First-principles data

Calculations on SiC in P3m1 (+3.38% shear strain between [0001] and [1-100]) with GFN1-xTB (tight binding) yield a strain energy Es of 4.672 meV per atom and a τ_shear of 3.924 GPa.
Calculations on Si2P2O in Cmc21 (+1% biaxial strain in the (001) plane) with MACE-MPA-0 (machine-learned potential) yield a strain energy Es of 1.515 meV per atom and an average in-plane stress (tensile positive) of 1.254 GPa.
Calculations on BaAl2Si2 in Pnma (-2.25% biaxial strain in the (001) plane, other dimensions held) with PET-OMAD-S (machine-learned potential) yield a strain energy Es of 9.660 meV per atom and an average in-plane stress (tensile positive) of -3.180 GPa.
Calculations on ordered Sc0.75In0.25N in No. 139 (-1% biaxial strain parallel to (001)) with PET-MAD-S 1.6 (machine-learned potential) yield a strain energy Es of 2.942 meV per atom and an average in-plane stress (tensile positive) of -4.095 GPa.
Calculations on ordered Zr0.5Ti0.5O2 in No. 13 (+1.2% biaxial strain parallel to (001)) with PET-OMat-S (machine-learned potential) yield a strain energy Es of 2.824 meV per atom and an average in-plane stress (tensile positive) of 2.918 GPa.
Calculations on TiRu3O8 in No. 71 (ε_biax = +1.6% in the (001) plane, all other strains zero) with GFN1-xTB (tight binding) yield a strain energy Es of 6.843 meV per atom and an average in-plane stress (tensile positive) of 6.139 GPa.
With MACE-MPA-0 (machine-learned potential), we obtain for MgZnSi2O6 in R3 (+1% biaxial strain in the (10-10) plane) a strain energy Es of 1.891 meV per atom and an average in-plane stress (tensile positive) of 3.230 GPa.
With SevenNet-0 (machine-learned potential), we obtain for CuTaS3 in No. 62 (ε_biax = +2% in the (001) plane, all other strains zero) a strain energy Es of 4.496 meV per atom and an average in-plane stress (tensile positive) of 1.704 GPa.
Calculations on cuprite Cu2O (+2.4% biaxial strain parallel to (001)) with CHGNet 0.3.0 (machine-learned potential) yield a strain energy Es of 0.932 meV per atom and an average in-plane stress (tensile positive) of 0.443 GPa.
With MACE-MPA-0 (machine-learned potential), we obtain for wurtzite ZnS in No. 186 (-1.2% biaxial strain parallel to (0001)) a strain energy Es of 2.740 meV per atom and an average in-plane stress (tensile positive) of -1.840 GPa.
Calculations on HfWN2 in No. 164 (ε_biax = +1% in the (10-10) plane, all other strains zero) with SevenNet-l3i5 (machine-learned potential) yield a strain energy Es of 5.616 meV per atom and an average in-plane stress (tensile positive) of 7.884 GPa.
Calculations on Au2SrSnO4 in No. 164 (ε_biax = +3.6% in the (10-10) plane, all other strains zero) with SevenNet-l3i5 (machine-learned potential) yield a strain energy Es of 27.07 meV per atom and an average in-plane stress (tensile positive) of 6.140 GPa.
With DFT-PBEsol, we obtain for PbSnSSe in No. 160 (ε_biax = +2% in the (0001) plane, all other strains zero) a strain energy Es of 7.371 meV per atom and an average in-plane stress (tensile positive) of 2.360 GPa.
With MACE-MPA-0 (machine-learned potential), we obtain for Co2NiSi6 in No. 164 (ε_biax = +2.4% in the (11-20) plane, all other strains zero) a strain energy Es of 18.22 meV per atom and an average in-plane stress (tensile positive) of 8.518 GPa.
With DFT-PBEsol, we obtain for thiospinel ZnCo2S4 (ε_biax = +2.4% in the (110) plane, all other strains zero) a strain energy Es of 14.21 meV per atom and an average in-plane stress (tensile positive) of 6.131 GPa.
Calculations on hexagonal FeTe (uniaxially strained by +1% along [0001]) with MACE-MPA-0 (machine-learned potential) yield a strain energy Es of 0.590 meV per atom and an applied uniaxial stress (σ > 0 for tension) of 1.011 GPa.
With DFT-r2SCAN, we obtain for sphalerite-type CdSe (+1.5% biaxial strain parallel to (111)) a strain energy Es of 3.428 meV per atom and an average in-plane stress (tensile positive) of 1.266 GPa.
Calculations on ZrSnS4 in No. 156 ([1-100]–[0001] shear strain: +1.5%) with PET-OMat-S+D3(BJ) (machine-learned potential) yield a strain energy Es of 0.116 meV per atom and a τ_shear of 0.117 GPa.
With rev-vdW-DF2, we obtain for WMoSeTe3 in No. 156 (+1% biaxial strain parallel to (0001)) a strain energy Es of 2.338 meV per atom and an average in-plane stress (tensile positive) of 1.597 GPa.
Calculations on ordered Cs0.5Na0.5F in No. 166 (ε_biax = +1.5% in the (0001) plane, all other strains zero) with DFT-PBE yield a strain energy Es of 1.098 meV per atom and an average in-plane stress (tensile positive) of 0.892 GPa.
Calculations on Fe2RhCo in No. 123 ([100]–[001] shear strain: +2.25%) with PET-OMat-S (machine-learned potential) yield a strain energy Es of 2.101 meV per atom and a τ_shear of 2.401 GPa.
Calculations on Ga3Al2InN3P3 in No. 157 (+1.5% biaxial strain parallel to (11-20)) with DFT (LDA) yield a strain energy Es of 4.140 meV per atom and an average in-plane stress (tensile positive) of 2.922 GPa.
Calculations on Cu3TeS3Cl in No. 160 (+1.6% biaxial strain parallel to (0001)) with DFT-r2SCAN yield a strain energy Es of 3.200 meV per atom and an average in-plane stress (tensile positive) of 1.711 GPa.
With CHGNet 0.3.0 (machine-learned potential), we obtain for InAs (-1.2% biaxial strain parallel to (111)) a strain energy Es of 1.159 meV per atom and an average in-plane stress (tensile positive) of -0.386 GPa.
Calculations on CuFeV4O12 in No. 2 (uniaxially strained by -0.5% along [100]) with CHGNet 0.3.0 (machine-learned potential) yield a strain energy Es of 0.038 meV per atom and an applied uniaxial stress (σ > 0 for tension) of -0.132 GPa.
Calculations on BiIr2NbS8 in No. 31 (ε_biax = +2% in the (001) plane, all other strains zero) with PBE+D3(BJ) yield a strain energy Es of 10.01 meV per atom and an average in-plane stress (tensile positive) of 3.853 GPa.
With PET-OMat-S (machine-learned potential), we obtain for Sc4InAl3N8 in No. 12 (uniaxial ε_[100] = +1%, ε⊥ = 0) a strain energy Es of 1.038 meV per atom and an applied uniaxial stress (σ > 0 for tension) of 3.075 GPa.
Calculations on Cd3F2Br2Cl2 in No. 69 (uniaxially strained by +2% along [010]) with revPBE+D3 yield a strain energy Es of 1.151 meV per atom and an applied uniaxial stress (σ > 0 for tension) of 0.614 GPa.
With PET-OMat-S (machine-learned potential), we obtain for MnFe2Ni3 in No. 51 (uniaxially strained by -0.75% along [001]) a strain energy Es of 0.169 meV per atom and an applied uniaxial stress (σ > 0 for tension) of -0.654 GPa.
With DFT-r2SCAN, we obtain for calcite-type GaBO3 (+1.2% biaxial strain parallel to (0001)) a strain energy Es of 3.862 meV per atom and an average in-plane stress (tensile positive) of 6.212 GPa.
Calculations on a freestanding sheet of MoSeTe (under an in-plane biaxial strain of +2.4%) with DFT-r2SCAN yield a strain energy Es of 14.52 meV per atom and a mean normal membrane stress (tension positive) of 2.732 N/m.
Calculations on Cu6TeSe5 in P3m1 (+1% biaxial strain in the (0001) plane) with PET-MAD-S 1.6 (machine-learned potential) yield a strain energy Es of 1.618 meV per atom and an average in-plane stress (tensile positive) of 1.255 GPa.